Q: What does r²SCAN give for MgSeO4 [Cmcm] (remark: without LO-TO splitting)?
A: The highest Γ-point phonon frequency is 969 cm-1.

Q: What does r²SCAN+U give for CaF8Mg2V [Cmmm] (300 K)?
A: The 50% quantile of the κL-weighted phonon frequency distribution for a 100 nm grain size is 123 cm-1 and the 90% quantile of the κL-weighted phonon frequency distribution for a 100 nm grain size is 288 cm-1.